First-principles data

r2SCAN+rVV10 predicts that wurtzite GaN with 50% Sc on the cation sublattice (film orientation (0001), +2% biaxial strain, Ga$_{24}$Sc$_{24}$N$_{48}$ simulation cell, one quasi-random structure) has a density of 4.682 g cm⁻³, an effective polar phonon frequency for E ⊥ c of 521 1/cm and an effective IR-active phonon frequency for E ∥ c of 370 1/cm.